{"formula": "TiNbSi4", "sg": "Amm2, No. 38", "xc": "PBE", "density of states within about 0.4 eV of the Fermi level [states/eV per atom]": 0.405}
{"formula": "Si6CGe5", "sg": "Cm", "xc": "PBE", "density of states within about 0.4 eV of the Fermi level [states/eV per atom]": 0.084}